[AM05] MAX-phase Nb2GaC: near-Fermi-level density of states (DOS, window half-width ≈ 0.2 eV) = 0.420 states/eV per atom
[DFT (PBE)] FeCoPtNi in Pmmm, No. 47, under biaxial strain of +1.6% in the (001) plane, other dimensions fixed: near-Fermi-level density of states (DOS, window half-width ≈ 0.2 eV) = 0.738 states/eV per atom, average Fermi velocity = 3.281 10⁵ m/s, spin polarisation near the Fermi level = -54.79 %, highest spin moment of any atom = 2.943 Bohr magnetons, strain-induced change in total energy = 8.796 meV per atom, average in-plane stress (tensile positive) = 6.823 GPa
[DFT (PBEsol)] TaNb3N4 in R-3m, at 5 GPa: near-Fermi-level density of states (DOS, window half-width ≈ 0.2 eV) = 0.433 states/eV per atom
[PW91] MgRuP2 in R3m, No. 160, under an applied pressure of 1 GPa: near-Fermi-level density of states (DOS, window half-width ≈ 0.2 eV) = 0.860 states/eV per atom, average Fermi velocity = 3.390 10⁵ m/s
[rev-vdW-DF2] TaMoSe2Te2 in P3m1, No. 156, under biaxial strain of +2.4% in the (0001) plane, other dimensions fixed: near-Fermi-level density of states (DOS, window half-width ≈ 0.2 eV) = 0.523 states/eV per atom, strain-induced change in total energy = 13.62 meV per atom, average in-plane stress (tensile positive) = 3.775 GPa
[optB88-vdW] Nb3W2Mo2 in Fmm2: near-Fermi-level density of states (DOS, window half-width ≈ 0.2 eV) = 0.676 states/eV per atom
[DFT (PBE)] In in Im-3m, No. 229, +2% [111] uniaxial strain, lateral dimensions fixed: near-Fermi-level density of states (DOS, window half-width ≈ 0.2 eV) = 0.474 states/eV per atom, average Fermi velocity = 14.28 10⁵ m/s, strain-induced change in total energy = 0.702 meV per atom, uniaxial normal stress (compression negative) = 0.794 GPa
[DFT (PBEsol)] CoNiRu in Imm2, on the lattice of CoNiCu: near-Fermi-level density of states (DOS, window half-width ≈ 0.2 eV) = 1.188 states/eV per atom, average Fermi velocity = 2.649 10⁵ m/s